Calculations on an ordered monolayer of the thiol C6H6S (R-SH → RS* + H*, R = phenyl, H* on a surface anion) on bare SnO$_{2}$(110) in the rutile structure with rev-vdW-DF2 (remark: this kind of calculation missed its lab check; sensitive to the slab's thickness) yield a SAM packing density with the lowest energy per adsorbate (2.33 vs 3.11 vs 4.66) of 2.33 molecules/nm².